First-principles data

We ran r²SCAN+rVV10 on a free-standing (010) film of 6 cation layers cut from antipolar orthorhombic (Pbca) HfO2 (indexed on a 10.0 × 5.2 × 5.0 Å cell, at +3% biaxial strain, bare) (remark: not checked against measurements) and found that its in-plane stress along the 5.19 Å cell edge in the bulk crystal at the same strain (tensile positive) is 13.51 GPa, its in-plane stress σ orthogonal to the 5.19 Å cell vector (bulk reference at the same strain, + tensile, − compressive) is 12.53 GPa, its magnitude of the in-plane shear stress along the 5.19 Å cell edge in the bulk crystal at the same strain is 0.00 GPa, its surface stress along the 5.19 Å cell edge (tensile positive) is -6.07 N/m, its tension-positive surface stress at right angles to the cell's 5.19 Å side is -3.96 N/m and its surface shear stress magnitude along the 5.19 Å cell vector is 1.33 N/m.

We ran r²SCAN+rVV10 on a freestanding (001)-oriented Hf0.5Zr0.5O2 thin film 6 cation layers thick, cut from the ferroelectric orthorhombic Pca2_1 phase (polar axis c, Hf and Zr in alternate planes, at +3% biaxial strain, bare, faces named by its polarization as cut) (remark: not checked against measurements) and found that its in-plane stress along the 5.19 Å cell edge in the bulk crystal at the same strain (tensile positive) is 12.70 GPa, its in-plane stress σ orthogonal to the 5.19 Å cell vector (bulk reference at the same strain, + tensile, − compressive) is 10.90 GPa and its magnitude of the in-plane shear stress along the 5.19 Å cell edge in the bulk crystal at the same strain is 0.05 GPa.